First-principles data

formula & symmetry & system & method & remark & heat of formation [eV per atom] \\
\hline
ScGeNO2 & Imma & - & PBEsol & - & -1.80 \\
MnRh5Au2 & I4/mmm & - & HSE06 & not the ground state; doubtful: it includes the strain energy of another functional's geometry & -0.01 \\
FeCo$_2$Ga$_3$ & P4/mmm & - & SevenNet-0 (machine-learned potential) & - & -0.24 \\
Sn$_2$ZrO$_4$ & P4$_2$/mbc & - & MACE-MPA-0 (machine-learned potential) & - & -2.28 \\
LiZn$_2$AlSe$_4$ & I$\bar{4}$ & - & SevenNet-l3i5 (machine-learned potential) & - & -0.90 \\
CoNiInSb & Pmma & - & rMS-RPBEl & doubtful: it includes the strain energy of another functional's geometry & -0.07 \\
In$_2$Ga$_2$NSb$_3$ & R$\bar{3}$m & - & LDA & - & 0.15 \\
MgZrGa$_6$ & C2/m & chemically ordered, C2/m & HSE06 & doubtful: it includes the strain energy of another functional's geometry & -0.27 \\
RaSnF6 & R-3 & - & PET-MAD-S 1.6+D3(BJ) (machine-learned potential) & - & -3.44 \\
PdSe & Fm$\bar{3}$m & - & vdW-DF2 & - & -0.20 \\
Sr2NiO2Cl2 & I4/mmm & spins ferromagnetic & r²SCAN & doubtful: it includes the strain energy of another functional's geometry & -2.39 \\
Hf2Nb2C3 & C2/m & - & r²SCAN & - & -0.93 \\
Ru$_5$Pd$_2$Si$_2$Ge$_2$ & P3m1 & - & PET-OMat-S (machine-learned potential) & - & -0.18 \\
Zr$_3$S$_4$Te$_2$ & P3m1 & - & LDA & doubtful: it includes the strain energy of another functional's geometry & -1.41 \\
Pb$_2$Hg$_2$SeTe$_3$ & P$\bar{4}$m2 & - & HSE06 & - & -0.23 \\
BaZnGeS$_4$ & P2$_1$/m & - & r²SCAN & - & -1.13 \\